## monoclinic HfO₂(1̄11) hydroxylated to 2.3 bridged and 2.3 terminal OH groups/nm², surface Hf atom (bonded to 6 O, and to Se of the adsorbate; 1.7 Å below the adsorbate-free surface's top heavy atom) beside reacted H2Se (split into HSe (on Hf) and H (on O)), at a coverage of 0.76/nm²
r2SCAN on r2SCAN+rVV10 geometries results
remark: other products may be lower
Bader charge of Hf (ground state): 2.61 e
Bader charge of Hf (with the core hole, counting its charge): 2.68 e